{"formula": "the gas-phase dissociative electron attachment e⁻ + WCl3(OH) → WCl3⁻ + OH", "xc": "CCSD(T)//ωB97X-D3(BJ)", "remark": "not checked against measurements", "Eth (thermochemical, 0 K) [eV]": 2.26}
{"formula": "zinc-blende GeSi", "case": "interstitial Ni atom, RTA, T = 300 K, defect concentration 1×10²⁰ cm⁻³, charge state 0, ordered model", "xc": "r²SCAN + T-matrix and Boltzmann transport", "remark": "this method missed its lab check; the real, disordered material conducts heat much less well; rough, as an atom is too loosely held to be harmonic", "50% accumulation frequency of the lattice thermal conductivity [THz]": 1.5, "phonon mean free path at 50% cumulative thermal conductivity [nm]": 600}
{"formula": "wurtzite AlN with Li on 4.17% of the cation sites and Ti on 8.33% of the cation sites", "case": "stress-free, one quasi-random Al42Ti4Li2N48 cell", "xc": "r²SCAN+rVV10", "effective coordination number around N": 3.9, "average bond length of N [Å]": 1.896}
{"formula": "the reaction CH3C(CH2)NCH* → CH2C(CH2)NCH* + H* on Si-terminated CoSi2(111)", "xc": "harmonic transition-state theory on rev-vdW-DF2", "remark": "this method missed its lab check on barriers", "log10 of the forward rate coefficient in s⁻¹ at 200 °C": 2.8, "log10 of the forward rate coefficient in s⁻¹ at 300 °C": 4.4, "log10 of the forward rate coefficient in s⁻¹ at 400 °C": 5.5, "log10 of the reverse rate constant in s⁻¹ at 300 °C, per site at unit coverages": 5.6}